Computed values

At the DFT-LDA level, CuGeTi [Pnma] shows an average DOS within approximately ±0.4 eV of the Fermi level of 0.646 states/eV per atom.

According to SCAN+rVV10, a (110)-oriented Cl2HgO2Pb2 surface [C2/m] (7.3 Å film) (remark: doubtful: it includes the strain energy of another functional's geometry) has a surface energy σ of 0.45 J m⁻².

At the r²SCAN+SOC level, Zn substituting for Pt (ZnPt) in Cu4LaPt [F-43m] (1 in 4) shows an average DOS within approximately ±0.4 eV of the Fermi level of 0.446 states/eV per atom.

According to BEEF-vdW, Fe3Ge [Fm-3m] has a theoretical band-gap energy of 0.00 eV.

According to HSE06 hybrid DFT, a (100)-oriented MnNb8 surface [I4/mmm] (14.5 Å film) (remark: doubtful: it includes the strain energy of another functional's geometry) has a surface energy σ of 2.45 J m⁻².

According to HSE06 hybrid DFT, Cd2HfMg [P4/mmm] has an average DOS within approximately ±0.4 eV of the Fermi level of 0.335 states/eV per atom.

According to TM, Br6HfLi2 [P-31m] (remark: doubtful: it includes the strain energy of another functional's geometry) has an E_form of -1.70 eV/atom.

According to r2SCAN meta-GGA, the (001) surface of LaBiO4 [C2/c] (8.3 Å film) has an IP of 5.94 eV.

According to r2SCAN meta-GGA, a (001)-oriented Ga3La surface [C2/m] (13.9 Å film) has an average DOS within approximately ±0.2 eV of the Fermi level of 0.320 states/eV per atom.

According to r2SCAN meta-GGA, a neutral S vacancy (4-fold site) in CoVS3 [P21/m] (30-atom cell, from the pure elements) (remark: doubtful: it includes the strain energy of another functional's geometry) has a ΔEf of 1.73 eV.

According to r²SCAN+D3(BJ), Pb substituting for As (site 1 of 4) in anorpiment (As2S3) [P-1] (1 in 16) (remark: doubtful: it includes the strain energy of another functional's geometry) has a substitution energy E_sub of 0.25 eV.

At the LAK level, S2SiSnTe2 [P21] (remark: doubtful) shows a hole effective mass (harmonic mean over directions) of 1.795 m_0.